DFT results

| formula | case | method | remark | deformation energy of the surface [eV] | energy cost of distorting the adsorbate from its free geometry to its adsorbed geometry [eV] | interaction energy (E_int) of the distorted fragments, adsorbate and surface [eV] | nonlocal dispersion component of E_ads [eV] |
|---|---|---|---|---|---|---|---|
| SiH2(NHtBu)2 adsorbed on Si(111), with one CH3 on each top Si atom | molecularly adsorbed at 0.65 per nm² | r2SCAN+rVV10 | - | 0.01 | 0.01 | -0.51 | -0.39 |
| 2,4-dimethyl-1,3-pentadiene adsorbed on hydroxylated α-Al2O3(0001), with 15.3 bridging OH per nm² | molecularly adsorbed at 0.73 per nm² | r2SCAN+rVV10 | - | 0.03 | 0.02 | -0.81 | -0.44 |
| BuOH adsorbed on TiN(111), with a full layer of O in the places of the next N, and H on one O in three | molecularly adsorbed at 1.08 per nm² | r2SCAN+rVV10 | an idealized termination | 0.10 | 0.08 | -1.14 | -0.39 |
| CoCp(CO)2 adsorbed on bare Ge(100), with buckled dimers (p(2×2)) | molecularly adsorbed at 0.78 per nm² | r2SCAN+rVV10 | - | 0.24 | 0.21 | -1.76 | -0.54 |